When tris(dimethylamino)(methyl)silane adsorbed on amorphous SiO2 with 4.1×10¹⁴ OH/cm² (1.45 nm² periodic slab, gas held at 10 Pa) is calculated with transition-state theory on HSE06-D3(BJ)//r2SCAN+rVV10 (remark: not checked against measurements; one patch of a glass that a learned potential made; the slab has a lower form), the log₁₀ of the equilibrium fractional surface coverage of the undissociated molecule at 250 °C, reactions excluded is -4.8.

When the appearance of Cl⁺ from gaseous BCl3(AsH3) under electron impact (co-products: BCl2(AsH3) + 2 e⁻) is calculated with B2GP-PLYP-D3(BJ)//ωB97X-D3(BJ) (remark: not checked against measurements), the thermodynamic energy threshold E_thr at 0 K is 17.47 eV.

When the (F(i)–H(i)) defect complex in baddeleyite-type hafnia (charge 0, C1 symmetry, atom: the defect's F, with 3 Hf and 6 O as neighbours) is calculated with DFT (r2SCAN), the on-site force constant along the stiffest axis (all other atoms fixed) is 17.3 eV/Å², the intermediate principal value of the onsite force-constant tensor Φ_ii (all other atoms clamped) is 10.2 eV/Å² and the minimum principal value of the onsite force-constant tensor Φ_ii (all other atoms clamped) is 3.62 eV/Å².

When Ba-substituted perovskite SrTiO3 (3 Ba on Sr sites per 4 formula units) (lowest arrangement found, (001) film clamped to the lattice of SrVO3, space group P4mm, pseudocubic axes a ≤ b) is calculated with DFT-LDA (remark: not checked against measurements; functionals give different forms of the perovskite cell; for one orientation of the dopants), the cell length a is 3.776 Å, the lattice constant b is 3.776 Å, the unit-cell edge length c is 4.170 Å, the cell volume per formula unit is 59.46 Å³ and the mean octahedron–anion–octahedron bond angle is 170.6 °.

We ran hybrid DFT (HSE06) on ZrO2 (polar orthorhombic, No. 29) doped with Mg and Nb on 3.12% and 6.25% of the cation sites respectively (at zero stress, single quasirandom Zr29Nb2MgO64 supercell without domain walls, tensor axes: 1 long axis, 3 along P (P = 0 in fluorite)) (remark: not checked against measurements) and found that its d33 is -1.7 pm/V, its d31 is -6.3 pm/V, its d32 is -2.5 pm/V, its d15 is -5.1 pm/V, its d24 is 7.9 pm/V and its d33,f with in-plane substrate clamping, along c is -3.90 pm/V.

When the ionizing electron–InH3(OH2) collision producing InH3 + H2O⁺ + 2e in the gas phase is calculated with B2GP-PLYP-D3(BJ)//ωB97X-D3(BJ) (remark: not checked against measurements), the thermodynamic energy threshold E_thr at 0 K is 12.90 eV.

We ran CCSD(T)//ωB97X-D3(BJ) on the gas-phase dissociative ionization e⁻ + SnMe3(vinyl) → SnMe2(vinyl) + CH3⁺ + 2 e⁻ (remark: not checked against measurements) and found that its thermodynamic energy threshold E_thr at 0 K is 12.79 eV.

We ran DFT (r2SCAN) on Nb on Ge's site in rutile GeO2 (space group P42/mnm) (charge +1) (remark: such values missed their lab check) and found that its initial-state contribution to the O 1s XPS binding-energy shift from the pristine crystal, averaged over 6 atoms 2.0 Å from the defect centre is 0.59 eV, its initial-state contribution to the Ge 2p XPS binding-energy shift from the pristine crystal, averaged over 2 atoms 2.9 Å from the defect centre is 0.42 eV, its initial-state contribution to the O 1s XPS binding-energy shift from the pristine crystal, averaged over 4 atoms 3.3 Å from the defect centre is 0.33 eV and its initial-state contribution to the O 1s XPS binding-energy shift from the pristine crystal, averaged over 3 atoms 3.4 Å from the defect centre is 0.30 eV.

When the (Y(Al)–Vac(Al)) defect complex in aluminum nitride (total spin moment of 2 μB in the -1 charge state and 1 μB in the -2 charge state, with a metastable structure in the -1 charge state) is calculated with hybrid DFT (HSE06) (remark: from an extrapolated curve; such barriers missed their lab check, and real ones can be far lower), the classical activation energy for electron capture at charge -1, from the CC diagram is 2.23 eV.

When the reaction NH3(g) → NH2* + H* (dissociative adsorption) at two neighbouring rebonded atoms at a step's foot (bare Si and bare Si) on otherwise H-covered Si(001)-2×1 with rebonded SB steps (4.73 nm² cell) is calculated with transition-state theory on HSE06-D3(BJ)//r2SCAN+rVV10 (remark: r2SCAN+rVV10 missed its lab check on barriers), the base-10 logarithm of the rate constant (s⁻¹) at 400 °C, with the adsorbed state as the initial state is 10.4, the base-10 logarithm of the rate constant (s⁻¹) at 600 °C, with the adsorbed state as the initial state is 10.9, the base-10 logarithm of the rate constant (s⁻¹) at 800 °C, with the adsorbed state as the initial state is 11.3 and the base-10 logarithm of the rate constant (s⁻¹) at 1000 °C, with the adsorbed state as the initial state is 11.5.

When the gas-phase dissociative electron attachment e⁻ + AuCl(PF3) → AuCl⁻ + PF3 is calculated with B2GP-PLYP-D3(BJ)//ωB97X-D3(BJ) (remark: not checked against measurements), the thermodynamic energy threshold E_thr at 0 K is 0.33 eV.

When a surface Ir atom (bonded to O and 9 Ir, and to N of the adsorbate; 1.0 Å below the adsorbate-free surface's top heavy atom) beside intact adsorbed NH2 on Ir(111) surface with a 1/4 ML (2×2) oxygen overlayer in fcc hollow sites (adsorption density 0.98 nm⁻²) is calculated with RPBE ΔSCF on r2SCAN+rVV10 geometries, the binding energy of the Ir 4f7/2 photoemission line (zero at the Fermi level, calibrated using one measured line) is 60.95 eV and the Ir 4f7/2 relative binding energy (substrate line set to zero) is 0.14 eV.

When the point defect Pd(Zn) in zinc(II) oxide (M_tot = 3 μ_B at q = +1, M_tot = 2 μ_B at q = 0) is calculated with HISS + one-dimensional multiphonon theory with HSE06 coupling (remark: from an extrapolated curve; other routes probably dominate; such values missed their lab check badly, and real capture can be far faster), the direct multiphonon electron capture cross-section at room temperature, charge state +1 is 6.2e-21 cm².

We ran r2SCAN with semicore states on a Ga atom (bonded to 4 O at 1.81 to 1.89 Å) (the 4th highest in coupling of 4 such) in amorphous InGaZnO4 of low density (4.75 g/cm³) (defect-free, quenched sample 8) (remark: such values missed their lab check; a learned potential made the glass) and found that its NQCC C_Q for Ga-71 is -15.2 MHz.

When MoO2(C2H5)Cl(a) → MoO2(C2H4)Cl(a) + H(a) on the Mo(110) facet is calculated with RPBE//rev-vdW-DF2 (remark: this method puts whole depositions too far uphill), the energy of reaction with all species adsorbed separately is -0.42 eV.

When the reaction AlHMe2 → AlHMe* + Me* (AlHMe2 = hydridodimethylaluminium) on bare Cu(111) (0.88 nm² cell) is calculated with rev-vdW-DF2//r2SCAN+rVV10 (remark: not checked against measurements), the reaction energy with the products still adsorbed, referenced to the separated reactants is -1.02 eV.

When the band of the wag of NH2 bonded to two Si (one mode per cell) at the reacting site after the step N-MoF5* + N2H4 → N-MoF4(NHNH2)* + HF (earlier: MoF6 binds at N-H and loses F as HF; one surface proton had also moved) on (0001) face of beta-Si3N4 carrying 6.0 NH2 sites and 6.0 NH sites per nm² (simulation cell of 1.5 nm²) is calculated with rev-vdW-DF2 (remark: such values missed their lab check in r2SCAN+rVV10; the product may have lower forms), the wave number (harmonic) is 1211 cm⁻¹.

We ran DFT (r2SCAN) on the polar Pca2₁ phase of Hf0.5Zr0.5O2 with 6.25 cat.% Ga and compensating vacancies on 1.56% of O sites (unstressed, disorder represented by a single Hf15Zr15Ga2O63 quasirandom cell) and found that its mean static relative permittivity at constant strain is 25.3, its static relative permittivity ε_r along the long axis a at constant strain is 20.6, its static dielectric constant along b at fixed strain is 26.4 and its ε_33^S (static, polar axis c) is 28.9.

When the gas-phase reaction Hf(CH3)2Cp2 + C6H5OH → Hf(OC6H5)(CH3)2Cp + CpH (second reactant: a molecular model of a phenolic hydroxyl; surface modeled: an oxidised carbon mask, or a resist) is calculated with ωB97M-V//ωB97X-D3(BJ), the quantum tunnelling correction factor at 100 °C from the Eckart model for the highest transition state is 3.1, the quantum tunnelling correction factor at 200 °C from the Eckart model for the highest transition state is 1.9, the quantum tunnelling correction factor at 300 °C from the Eckart model for the highest transition state is 1.6 and the quantum tunnelling correction factor at 400 °C from the Eckart model for the highest transition state is 1.4.

We ran r2SCAN with semicore states on an O atom (bonded to 1 In and 3 Zn at 1.90 to 2.16 Å) in amorphous 2:1:3 indium-gallium-zinc oxide (quenched, defect-free, sample ID 2) (remark: such values missed their lab check; a learned potential made the glass) and found that its nuclear quadrupole coupling constant C_Q of ¹⁷O is 3.35 MHz.

We ran HSE06 (relaxed in HSE06) on N_O in a-In2O3 (in place of an O atom that was bonded to four In atoms at 2.15, 2.17, 2.20 and 2.33 Å) (remark: a learned potential made the glass; not checked against measurements, and a related check on crystals missed; one site in one model) and found that its effective U of the defect is 0.09 eV.

When the reaction O-H* + Mo(MeCp)(CO)2(NO) → O-Mo(CO)2(NO)* + MeCpH (Mo(MeCp)(CO)2(NO) = dicarbonyl(methylcyclopentadienyl)(nitrosyl)molybdenum) at a full inhibitor layer of acetylacetone (enol) (bound by Hacac + OH* → C5H7O2* + H2O; 3.6 per nm²), less one molecule per cell, on amorphous Al2O3 with 7.2 OH per nm² (1.11 nm² cell) is calculated with r2SCAN+rVV10 (remark: one patch of a glass that a learned potential made; the slab has a lower form), the reacting H-C distance at the transition state is 1.33 Å, the reacting Mo-O distance at the transition state is 2.09 Å, the reacting O-H distance at the transition state is 1.36 Å, the minimum reacting Mo-C separation at the transition state among 5 is 2.62 Å and the TS Mo–C distance (reacting, longest of 5) is 3.60 Å.

We ran one-shot HSE06 on r2SCAN+rVV10 orbitals and geometries on a freestanding (001)-oriented brookite (Pbca) TiO2 film 7 cation layers thick (Miller indices referred to a 9.2 × 5.4 × 5.1 Å cell, clean surface) (remark: not checked against measurements; one-shot gaps come out too wide in this compound; the k-mesh can miss a band edge) and found that its electron affinity χ (two-surface average) is 3.91 eV and its calculated bandgap energy (counting any surface states) is 4.3 eV.

We ran hybrid DFT (HSE06) on V_O defect in the interface region of a-Al2O3 on a-SiO2 (z = 5.4 Å into a-Al2O3 (z = 0 at interface 2), bonding neighbors: 2 Al) (remark: one site in one model; a nearby site is lower; a lower state of another sort isn't counted; includes a wider rearrangement of the stack; not converged with the cell's size; a lower structure may be missing; this method missed its lab check) and found that its (+2/0) charge transition level above the VBM of amorphous Al2O3 is 4.26 eV, its (+2/0) charge transition level below the CBM of amorphous Al2O3 is 1.18 eV, its (+2/0) charge transition level above the VBM of amorphous SiO2 is 4.75 eV and its (+2/0) charge transition level below the CBM of amorphous SiO2 is 2.72 eV.

We ran HSE06 ΔSCF on r2SCAN geometries on interstitial H next to interstitial N in 4H-SiC (space group P63mc) (4H polytype, charge 0, on the C site with 4 Si at 1.88 to 1.90 Å, atom: Si with 1 N at 1.69 Å and 3 C at 1.84 to 1.90 Å, 1.7 Å from the defect) (remark: such values missed their lab check; the frozen core may make Si's shifts 10 to 20% too large) and found that its Si 2p binding energy shift with respect to the corresponding site in the pristine bulk is -0.01 eV and its Si 2p core-level shift with respect to the site-averaged pristine bulk value is 0.01 eV.

We ran rev-vdW-DF2 on solid Zn2(C6H19N4Si)2(Et)2 (C6H19N4Si has SMILES CN(C)[Si]([NH-])(N(C)C)N(C)C) (crystal of discrete molecules packed in P21/c, 2 f.u. in the primitive cell) and found that its ⟨Zn–C⟩ is 1.982 Å, its ⟨Zn–N⟩ is 2.182 Å, its min. intermol. H-H dist. is 2.13 Å, its intermolecular d_min(C···H) is 2.72 Å, its intermolecular d_min(N···H) is 2.77 Å and its intermolecular d_min(Zn···C) is 4.26 Å.

We ran CCSD(T)//PBE0-D3(BJ) on the gas-phase reaction WO2HI → WO2 + HI (remark: not checked against measurements; the saddle lies below the separated products) and found that its one-step enthalpy of the transition state relative to the reactants at 298 K is 320.8 kJ mol⁻¹.

When gaseous Si(OiPr)4 is calculated with PBE0-D3(BJ), the Si-O bond distance, center to ligand is 1.626 Å, the IAO charge on the central Si is 1.80 e and the Q_Bader of the central Si is 3.27 e.

When an O atom (bonded to 1 Ga and 3 Zn at 1.87 to 2.43 Å) in amorphous 1:3:6 indium-gallium-zinc oxide (quenched, defect-free, sample ID 3) is calculated with LAK on r2SCAN geometries (remark: such values missed their lab check; a learned potential made the glass), the nuclear quadrupole coupling constant C_Q of ¹⁷O is 3.35 MHz.

When the reaction HfCl4 → HfCl3* + Cl* at a full inhibitor layer of 3-hexyne (bound by hexyne → C6H9* + ½ H2; 3.4 per nm²) on W (110), bare (supercell area of 1.48 nm²) is calculated with r2SCAN+rVV10 (remark: not checked against measurements), the reaction energy with the products still adsorbed, referenced to the separated reactants is 0.69 eV.

We ran r2SCAN + a Boltzmann size-effect model on LaNi2Si (space group R-3m) ((10-10) top surface, current along [-12-10], single crystal with fully diffuse surfaces) (remark: not checked against measurements; its bulk resistivity comes from a calculation that missed its lab check) and found that its resistivity of a 5 nm wide square wire at 295 K is 28.0 uOhm cm, its resistivity of a 10 nm wide square wire at 295 K is 19.9 uOhm cm and its resistivity of a 20 nm wide square wire at 295 K is 15.8 uOhm cm.

When LiRh3 (space group Imm2) (r2SCAN structure, axes a < c < b) is calculated with HSE06 + Boltzmann transport with a constant mean free path (remark: not checked against measurements), the Δρ_⊥/ρ_0 (orbital, averaged over three axes, Bλ = 100 T·nm) is 0.93 %, the Δρ_⊥/ρ_0 (orbital, averaged over three axes, Bλ = 1000 T·nm) is 31 %, the orbital Δρ_∥/ρ_0 averaged over three axes at Bℓ = 100 T·nm is 0.18 % and the orbital Δρ_∥/ρ_0 averaged over three axes at Bℓ = 1000 T·nm is 5.5 %.